First-principles data

Bi3SbTe6 [P2_1/m, #11] / r2SCAN+rVV10 / electrons per atom (filled shells, Te 5s) 1.9 / band centre from the valence band top (filled shells, Te 5s) -10.61 eV / electrons per atom (filled shells, Te 5p) 4.3 / band centre from the valence band top (filled shells, Te 5p) -2.11 eV
NaRbB2Br8 [R-3, #148] / r2SCAN+rVV10 / distance to the next valence band 0.00 eV
Ga2Au6Cu [C2/m, #12] / DFT-r2SCAN / electrons per atom (filled shells, Cu 3d) 9.8 / band centre from the Fermi level (filled shells, Cu 3d) -2.93 eV / electrons per atom (filled shells, Au 5d) 9.7 / band centre from the Fermi level (filled shells, Au 5d) -4.81 eV / electrons per atom (filled shells, Ga 4s) 1.4 / band centre from the Fermi level (filled shells, Ga 4s) -7.04 eV
ZnRh2La2 [Immm, #71] / DFT-r2SCAN / resistivity times mean free path along worst axis 16.1 ×10⁻¹⁶ Ω m²
In5NbHf6 [Cmmm, #65] / DFT-r2SCAN / electrons per atom (filled shells, Hf 5d) 3.1 / band centre from the Fermi level (filled shells, Hf 5d) -1.72 eV / electrons per atom (filled shells, Nb 4d) 4.3 / band centre from the Fermi level (filled shells, Nb 4d) -1.46 eV / electrons per atom (filled shells, In 5s) 1.0 / band centre from the Fermi level (filled shells, In 5s) -6.31 eV
Ga2Ir2Sr3 [Pbcm, #57] / DFT-r2SCAN / resistivity times mean free path along worst axis 55.6 ×10⁻¹⁶ Ω m²
Ni4Y3 [Immm, #71] / DFT-r2SCAN / resistivity times mean free path along worst axis 38.0 ×10⁻¹⁶ Ω m²
Sc3IrSi3 [C2/m] / DFT-HSE06 / theoretical band gap 0.00 eV
ZnCuNiV [P4mm, #99] / DFT-r2SCAN / electrons per atom (filled shells, V 3d) 4.0 / band centre from the Fermi level (filled shells, V 3d) -1.75 eV / electrons per atom (filled shells, Ni 3d) 8.9 / band centre from the Fermi level (filled shells, Ni 3d) -2.13 eV / electrons per atom (filled shells, Cu 3d) 9.7 / band centre from the Fermi level (filled shells, Cu 3d) -3.44 eV
Zn3Ti2Hf3 [Immm, #71] / DFT-r2SCAN / sizes of spin moments (with spin-orbit coupling, Ti) 0.55 μB / net spin moment (with spin-orbit coupling) 1.33 μB per formula unit
Al3Ag4Y2 [Fmmm, #69] / DFT-r2SCAN / interband ε2 (0.5 eV) 41 / interband ε2 (0.75 eV) 33 / interband ε2 (1 eV) 29 / interband ε2 (1.25 eV) 26 / interband ε2 (1.5 eV) 23 / interband ε2 (2 eV) 20
V3Ta2P2 [C2/m, #12] / DFT-r2SCAN / nearest neighbours (V–P) 2.35 Å / nearest neighbours (Ta–P) 2.55 Å
Cs3Ge2Br4Cl3 [Imm2, #44] / DFT-r2SCAN / r2SCAN gap without the coupling 1.37 eV
Ga6Mg2La [Immm, #71] / DFT-r2SCAN / nearest neighbours (Ga–Ga) 2.52 Å / nearest neighbours (Mg–Ga) 2.68 Å / nearest neighbours (La–Ga) 3.16 Å
GaInZn [F-43m, #216] / DFT-r2SCAN / mean Bader charge (Zn) -0.20 e / mean Bader charge (In) 0.24 e / mean Bader charge (Ga) -0.04 e
MnF6 [P-1, #2] / DFT-HSE06 / sizes of the largest moments within atomic spheres (Mn) 1.76 μB / sizes of the largest moments within atomic spheres (F) 0.47 μB